Computed values

According to hybrid DFT (HSE06), KTlCoCl₄ (space group P2₁/m, #11) has a maximum magnitude of the atomic-sphere moment μ(Co) of 2.58 μ_B.
According to hybrid DFT (HSE06), RaV₂O₅ (space group Pmmn, #59) has a maximum magnitude of the atomic-sphere moment μ(V) of 0.71 μ_B.
At the hybrid DFT (HSE06) level, Sr2Cu(OH)6 (space group P21/c) shows a maximum magnitude of the atomic-sphere moment μ(Cu) of 0.75 μ_B.
At the hybrid DFT (HSE06) level, RbRaUO4 (space group I4mm) shows a maximum magnitude of the atomic-sphere moment μ(U) of 0.84 μ_B.
According to hybrid DFT (HSE06), MnGeO₂Br (space group P2₁/m, #11) has a maximum magnitude of the atomic-sphere moment μ(Mn) of 4.19 μ_B and a maximum magnitude of the atomic-sphere moment μ(Ge) of 0.11 μ_B.
According to hybrid DFT (HSE06), Fe₂TcBr₈ (space group C2/m, #12) has a maximum magnitude of the atomic-sphere moment μ(Fe) of 3.52 μ_B and a maximum magnitude of the atomic-sphere moment μ(Tc) of 2.25 μ_B.
At the hybrid DFT (HSE06) level, Mn₃TiP₆Te₂O₂₄ (space group R3, #146) shows a maximum magnitude of the atomic-sphere moment μ(Mn) of 4.33 μ_B.
According to hybrid DFT (HSE06), AcON (space group C2/m, #12) has a maximum magnitude of the atomic-sphere moment μ(N) of 0.28 μ_B.
According to hybrid DFT (HSE06), Li₂CeLuF₈ (space group I-4, #82) has a maximum magnitude of the atomic-sphere moment μ(Ce) of 0.94 μ_B.
According to hybrid DFT (HSE06), Rb₂Co(H₂P₂O₇)₂·2H₂O (space group P-1, #2) has a maximum magnitude of the atomic-sphere moment μ(Co) of 2.66 μ_B.
At the hybrid DFT (HSE06) level, AgHfTeO6 (space group C2/c) shows a maximum magnitude of the atomic-sphere moment μ(Ag) of 0.55 μ_B.
At the hybrid DFT (HSE06) level, MnGeBr₄ (space group C2/m, #12) shows a maximum magnitude of the atomic-sphere moment μ(Mn) of 4.57 μ_B.